| formula | symmetry | method | remark | energy of mixing from GdPtBi and LaPtBi in the F-43m structure [meV/atom] |
|---|---|---|---|---|
| Bi$_{2}$Pt$_{2}$GdLa | P$\bar{4}$m2 | PBEsol | doubtful: it includes the strain energy of another functional's geometry | 6.262 |